## TiN (Fm-3m), Ag migration by the vacancy mechanism, on N's site, paired with a vacancy of N
optB86b-vdW on r2SCAN geometries results
remark: not checked against measurements
solute–vacancy binding energy (positive = attractive): 0.04 eV

## molybdenum monocarbide (P-6m2, no. 187), vacancy-assisted Al migration, on the C sublattice, in a pair with one C vacancy
PBEsol on r2SCAN geometries results
remark: not checked against measurements
solute–vacancy binding energy (positive = attractive): 0.31 eV